First-principles data

crystal  symmetry  theory  remark  result
Ni₅Ga₂Te₄  No. 164  r2SCAN+rVV10  -  mean atoms-in-molecules (AIM) charge on Ni -0.14 e; mean atoms-in-molecules (AIM) charge on Ga 0.44 e; mean atoms-in-molecules (AIM) charge on Te -0.05 e
CuAu₅Zn₆  No. 71  r²SCAN  -  unscreened Drude plasma energy 8.40 eV; unscreened plasma energy (minimum over polarisation directions) 8.17 eV; lowest plasmon energy ħω_pl 11.70 eV; plasmonic quality factor −ε1/ε2 at 633 nm 1.2; solar energy absorption of an opaque layer 19 %; daylight transmission at 10 nm thickness 31 %
NiIr₂  No. 62  r²SCAN  -  Ni magnetic moment 0.63 μB
C₁₅H₁₅FN₂O₂  No. 2  r2SCAN+rVV10  -  F-site Vzz 27.4 ×10²¹ V/m²; asymmetry parameter η of the F EFG tensor 0.16
RbPO3  Cmcm  HSE  -  calculated Eg (direct) 6.36 eV; calculated band gap in the presence of spin-orbit coupling 6.36 eV
CrCu₇  No. 225  r²SCAN  -  average QTAIM atomic volume of Cr 10.9 Å3; average QTAIM atomic volume of Cu 12.1 Å3
Sr₂LuSbO₆  No. 148  r2SCAN + spin-orbit coupling  -  spin splitting of the valence band 0.00 meV; VB spin-splitting coefficient α 0.00 eV Å; conduction-band spin splitting Δc 0.00 meV; CB spin-splitting coefficient α 0.00 eV Å
wolframite-type magnesium molybdate  -  r²SCAN  -  absolute value of the nuclear quadrupole coupling constant of molybdenum 5.47 MHz; highest zero-field quadrupole resonance frequency of the Mo nuclei 1.45 MHz
Cu9Zn2Ga  P4/mmm  r²SCAN  -  ε2^inter(3 eV) 8.8; ε2^inter(5 eV) 6.2
MgCrRh₂  No. 123  r²SCAN  -  shortest Cr–Rh bond length 2.64 Å; shortest Mg–Rh bond length 2.64 Å
Ru₆Ga₅Ge  No. 65  r²SCAN  -  ρλ along the worst axis 8.34 ×10⁻¹⁶ Ω m²
Mn₃Ni₉Ga₄  No. 123  r²SCAN  metallic, and in good metals electrons carry most of the heat  bulk-to-shear modulus ratio 2.52; longitudinal acoustic velocity 5.58 km s⁻¹; shear-wave speed cs 2.84 km s⁻¹; mean acoustic wave velocity 3.19 km s⁻¹; T_Debye 417 K; amorphous limit of the lattice thermal conductivity 1.2 W/m·K